Simulation summary

PBEsol predicts that Ta7Rh6 [R-3m] has a heat of formation of -0.43 eV per atom.
LDA gives ZnInF6 [R-3] (remark: doubtful: it includes the strain energy of another functional's geometry) a heat of formation of -2.17 eV per atom.
HSE06 predicts that Co2N (dicobalt nitride) [P-31m] (remark: doubtful: it includes the strain energy of another functional's geometry) has a heat of formation of 0.59 eV per atom.
HSE06 gives Mn2FePtNi4Pd4 [P1] (remark: doubtful: it includes the strain energy of another functional's geometry) a heat of formation of -0.41 eV per atom.